Calculated properties

We ran r2SCAN+rVV10 on the reaction Hf(NMe2)4 → C8H23HfN4* + H* (by C-H scission; Hf(NMe2)4 = tetrakis(dimethylamido)hafnium) at a full inhibitor layer of N,N-dimethylaniline (bound by PhNMe2 → C8H10N* + ½ H2; 1.9 per nm²) on bare Ru(0001) (1.57 nm² cell) (remark: the inhibitors move aside, over an unknown barrier) and found that its QTAIM charge of the reacting Ru atom at the transition state is 0.05 e, its QTAIM charge of the reacting C atom at the transition state is 0.35 e and its QTAIM charge of the reacting H atom at the transition state is -0.15 e.